{"compound": "monoclinic WB (tungsten monoboride)", "space_group": "#15", "system": "neutral boron vacancy (V_{B}), tungsten-rich, 32 atoms/cell", "method": "GGA-PBE", "defect formation enthalpy ΔH_f [eV]": -0.33}
{"compound": "beta-silicon nitride", "system": "neutral nitrogen vacancy (V_{N}) (site 1 of 2), silicon-rich, 28 atoms/cell", "method": "GGA-PBE", "defect formation enthalpy ΔH_f [eV]": 3.39}
{"compound": "SnGe3", "space_group": "Fmm2", "system": "neutral Sn-on-Ge antisite (next to 2 Ge and 2 Sn), 32-atom cell, Sn-rich", "method": "GGA-PBE", "remark": "doubtful: it includes the strain energy of another functional's geometry", "defect formation enthalpy ΔH_f [eV]": 0.59}
{"compound": "ZrSn3S3Se5", "space_group": "Pm", "system": "neutral Se interstitial, 24-atom cell, from the pure elements", "method": "PBE+D3(BJ)", "defect formation enthalpy ΔH_f [eV]": 0.74}
{"compound": "rhombohedral ordered Mg0.5Zn0.5Se", "space_group": "#160", "system": "neutral zinc self-interstitial (Zn_{i}), relative to the pure elements, supercell of 28 atoms", "method": "GGA-PBEsol", "defect formation enthalpy ΔH_f [eV]": 2.38}
{"compound": "BiSbSe2Te", "system": "neutral selenium vacancy (V_{Se}) (next to 2 Bi and 1 Sb) in a sheet, relative to the pure elements, supercell of 20 atoms", "method": "MACE-MPA-0 (machine-learned potential)", "defect formation enthalpy ΔH_f [eV]": 1.36}
{"compound": "hexagonal NbWSe4", "space_group": "#187", "system": "neutral selenium vacancy (V_{Se}) (next to 3 W), relative to the pure elements, supercell of 24 atoms", "method": "DFT-LDA", "remark": "doubtful: it includes the strain energy of another functional's geometry", "defect formation enthalpy ΔH_f [eV]": 4.01}
{"compound": "monoclinic ScGa2AlO6", "space_group": "#8", "system": "neutral lithium at an interstitial site (Li_{i}), relative to the pure elements, supercell of 30 atoms", "method": "r²SCAN", "remark": "doubtful: it includes the strain energy of another functional's geometry", "defect formation enthalpy ΔH_f [eV]": 0.77}
{"compound": "Zn2SeTe", "space_group": "P3m1", "system": "neutral Te vacancy (site 2 of 3), 36-atom cell, from the pure elements", "method": "GGA-PBEsol", "remark": "doubtful: it includes the strain energy of another functional's geometry", "defect formation enthalpy ΔH_f [eV]": 3.12}
{"compound": "tetragonal ordered CuGa0.5Al0.5Se2", "space_group": "#82", "system": "neutral copper vacancy (V_{Cu}) (site 2 of 2), relative to the pure elements, supercell of 40 atoms", "method": "DFT-LDA", "remark": "doubtful: it includes the strain energy of another functional's geometry", "defect formation enthalpy ΔH_f [eV]": 0.55}
{"compound": "trigonal NiCuAl", "space_group": "#156", "system": "neutral aluminum-on-nickel antisite (Al_{Ni}), relative to the pure elements, supercell of 27 atoms", "method": "PET-OMat-S (machine-learned potential)", "defect formation enthalpy ΔH_f [eV]": -0.50}
{"compound": "skutterudite cobalt triarsenide", "system": "neutral arsenic-on-cobalt antisite (As_{Co}), cobalt-rich, 32 atoms/cell", "method": "MACE-MPA-0+D3(BJ) (machine-learned potential)", "defect formation enthalpy ΔH_f [eV]": 3.42}
{"compound": "cubic ordered Ta0.75Nb0.25C", "space_group": "#221", "system": "neutral tantalum vacancy (V_{Ta}), relative to the pure elements, supercell of 32 atoms", "method": "GGA-PBE", "remark": "doubtful", "defect formation enthalpy ΔH_f [eV]": 4.25}
{"compound": "trigonal ordered MgS0.5Te0.5", "space_group": "#156", "system": "neutral sulfur vacancy (V_{S}), relative to the pure elements, supercell of 36 atoms", "method": "DFT-LDA", "remark": "doubtful: it includes the strain energy of another functional's geometry", "defect formation enthalpy ΔH_f [eV]": 4.40}
{"compound": "tetragonal Ga2S2Te", "space_group": "#109", "system": "neutral sulfur vacancy (V_{S}), relative to the pure elements, supercell of 30 atoms", "method": "GGA-PBE", "remark": "doubtful: it includes the strain energy of another functional's geometry", "defect formation enthalpy ΔH_f [eV]": 2.03}
{"compound": "trigonal ordered Ge0.5SiSn0.5C", "space_group": "#156", "system": "neutral silicon vacancy (V_{Si}) (next to 4 Ge), relative to the pure elements, supercell of 36 atoms", "method": "GGA-PBE", "defect formation enthalpy ΔH_f [eV]": -1.04}
{"compound": "loellingite iron diarsenide", "system": "neutral lithium at an interstitial site (Li_{i}), arsenic-rich, 24 atoms/cell", "method": "GGA-PBE", "defect formation enthalpy ΔH_f [eV]": 1.11}
{"compound": "Si2CGe", "space_group": "R3m", "system": "neutral Ge vacancy, 28-atom cell, from the pure elements", "method": "MACE-MPA-0 (machine-learned potential)", "defect formation enthalpy ΔH_f [eV]": -1.35}
{"compound": "rhombohedral ordered In0.75Ga0.25As0.5Sb0.5", "space_group": "#160", "system": "neutral arsenic-on-indium antisite (As_{In}) (next to 3 As and 1 Sb), relative to the pure elements, supercell of 32 atoms", "method": "MACE-MPA-0 (machine-learned potential)", "defect formation enthalpy ΔH_f [eV]": 1.27}
{"compound": "monoclinic TiIr3O8", "space_group": "#10", "system": "neutral iridium vacancy (V_{Ir}) (site 1 of 2), relative to the pure elements, supercell of 24 atoms", "method": "GGA-PBE", "remark": "doubtful", "defect formation enthalpy ΔH_f [eV]": 2.70}
{"compound": "hexagonal ordered W0.5Mo0.5SeTe", "space_group": "#187", "system": "neutral hydrogen at an interstitial site (H_{i}), relative to the pure elements, supercell of 24 atoms", "method": "PET-OMat-S (machine-learned potential)", "remark": "doubtful: it includes the strain energy of another functional's geometry", "defect formation enthalpy ΔH_f [eV]": 0.22}
{"compound": "TlTi5Se8", "space_group": "C2/m", "system": "neutral Tl interstitial, 28-atom cell, from the pure elements", "method": "MACE-MPA-0 (machine-learned potential)", "defect formation enthalpy ΔH_f [eV]": 1.69}
{"compound": "Ta", "space_group": "Im-3m", "system": "neutral Ta interstitial, 32-atom cell, from the pure elements", "method": "MACE-MPA-0 (machine-learned potential)", "defect formation enthalpy ΔH_f [eV]": 6.90}
{"compound": "cubic Ba2ZrTaO6", "space_group": "#225", "system": "neutral tantalum vacancy (V_{Ta}), relative to the pure elements, supercell of 40 atoms", "method": "GGA-PBEsol", "defect formation enthalpy ΔH_f [eV]": 5.67}